Task: estimate the r²SCAN result for F<sub>O</sub>–F<sub>O</sub> in theta-Al<sub>2</sub>O<sub>3</sub> (ground-state configuration in each charge state) (remark: not checked against measurements).
Answer: relaxation volume ΔV<sub>rel</sub> of the 0 charge state 6.1 Å³, biaxial strain coefficient of the formation energy, (001) plane, tensile strain positive, charge state q = 0 -113 meV/% and ∂E<sub>form</sub>/∂ε for [100] uniaxial loading with free lateral relaxation, tensile strain positive, charge 0 -23 meV/%